First-principles data

Mg [Im-3m] | r²SCAN | density of states within about 0.2 eV of the Fermi level 0.384 states/eV per atom | energy relative to the R-3m structure 22.74 meV/atom
BiIn2P [R3m], at the lattice parameters of In2PSb | r²SCAN | calculated band gap 0.00 eV
Ag3Au5 [I4/mmm], under biaxial strain of +2% in the (110) plane, other dimensions fixed | EAM (force field) | energy relative to the unstrained cell 11.57 meV/atom | mean in-plane stress, positive in tension 5.169 GPa
β-Si3N4 [P63/m], +0.5% biaxial strain in the (10-10) plane | PBE+D3(BJ) | calculated smallest direct gap 4.302 eV; vs measured: unstrained Si3N4 (γ, spinel, Fd-3m): band gap 5.05 eV
GeSi4Sn [Imm2], +0.5% (001) biaxial strain | PET-MAD-S 1.6 (machine-learned potential) | energy relative to the unstrained cell 0.435 meV/atom | mean in-plane stress, positive in tension 0.603 GPa
Ta2O5 [Pmmn] | HSE06@PBE | calculated band gap 4.07 eV; vs measured: Ta2O5 (phase not stated): band gap 4.0 eV (approximate)
C4SiSn3 [P-43m] | GW (G0W0 from PBE) | calculated band gap 2.23 eV
AlN4Sc3 [Cmmm] | LDA | lattice constant a 6.128 Å | lattice constant b 8.734 Å | lattice constant c 3.075 Å | density 4.396 g/cm³ | mean distance to the nearest neighbour 2.151 Å | shortest distance from Sc to its first shell of neighbours 2.171 Å
BaCaCd4Sb4 [P2/m] | PET-OMat-S (machine-learned potential) | shear modulus (Hill average) 15.47 GPa | Young's modulus (Hill average) 40.63 GPa
Cd6Se5Te [R3], +2% strain applied along the [0001] axis | PBEsol | lattice constant a 7.492 Å | lattice constant c 21.77 Å | density 5.635 g/cm³ | mean distance to the nearest neighbour 2.656 Å | shortest distance from Te to its first shell of neighbours 2.787 Å | longest distance from Te to its first shell of neighbours 2.799 Å
Hf3N4Ti [Pm-3m], +1.5% (001) biaxial strain | PBE | density of states within about 0.2 eV of the Fermi level 0.408 states/eV per atom | energy relative to the unstrained cell 8.483 meV/atom | mean in-plane stress, positive in tension 8.316 GPa
NiMn [P4/mmm], -1.5% uniaxial strain along [001] | PBE | largest spin moment on one atom 2.795 μB
Ge9Si5 [R3m], +0.8% biaxial strain in the (0001) plane | PBE | energy relative to the unstrained cell 1.556 meV/atom | mean in-plane stress, positive in tension 1.355 GPa
SSeW, 2D sheet, -1.6% in-plane biaxial strain | PBEsol | energy relative to the unstrained cell 8.512 meV/atom | mean in-plane stress, positive in tension -2.882 N/m
GeHf2O6Sn, 2D sheet, +0.5% in-plane biaxial strain | SCAN | hole mass (harmonic mean over directions) 1.410 m_e
Cd2Co3Cu3N2 [P-4m2], +0.8% (001) biaxial strain | r²SCAN (remark: doubtful) | energy relative to the unstrained cell 1.318 meV/atom | mean in-plane stress, positive in tension 2.282 GPa